First-principles data

When Pt on Zn's site in wurtzite ZnO in P63mc (charge +1, spin 1/2, about Cs symmetry, nucleus: Zn with 4 O at 1.96 to 2.01 Å, 3.05 Å from the atom with the most spin, mean of 2 alike) is calculated with PBEsol on HSE06 geometries (remark: the isotropic part lacks core polarization), the a_iso(⁶⁷Zn) is -4.15 MHz and the Zn-67 anisotropic HFCC A_dip (A∥ = A_iso + 2A_dip) is -0.99 MHz.